Simulation summary

| formula | symmetry | system | method | remark | result |
|---|---|---|---|---|---|
| ZnMg$_5$S$_6$ | C2/m, monoclinic | -1% [100] uniaxial strain | DFT-PBEsol | - | mean electron mass 0.38 electron masses |
| Sn$_2$Zn$_2$P$_3$As | C2, monoclinic | under biaxial strain of +2% in the (010) plane | DFT-PBEsol | - | volume 23.3 Å³ per atom |
| Ca$_2$H$_2$ClBr | P4mm, tetragonal | under biaxial strain of -2% in the (001) plane | GW (G0W0@PBE) | - | calculated smallest direct gap 6.234 eV |
| Fe5Ni | Cmmm | +1% uniaxial strain along [100], other dimensions held | DFT-PBEsol | - | mean distance to the nearest neighbour 2.418 Å; shortest distance from Ni to its first shell of neighbours 2.414 Å; longest distance from Ni to its first shell of neighbours 2.421 Å |
| ReScCaSrO$_6$ | F-43m, cubic | - | MACE-MPA-0 (machine-learned potential) | - | volume 13.1 Å³ per atom |
| MnHgTe2 | P-4m2 | - | MACE-MPA-0 (machine-learned potential) | not the ground state | shear modulus (Hill average) 13.36 GPa; Young's modulus (Hill average) 36.08 GPa; elastic constant C11 63.09 GPa; elastic constant C12 22.66 GPa; elastic constant C13 34.32 GPa; elastic constant C33 52.69 GPa |
| nickel disilicide (NiSi$_2$) | Fm-3m, cubic | - | DFT-PBEsol | - | density of states within about 0.2 eV of the Fermi level 0.304 states/eV per atom; mean Fermi velocity 6.776 10⁵ m/s |
| Ag$_4$ScKO$_4$ | I-4m2, tetragonal | under 20 GPa | mBJ | - | mean electron mass 0.55 electron masses |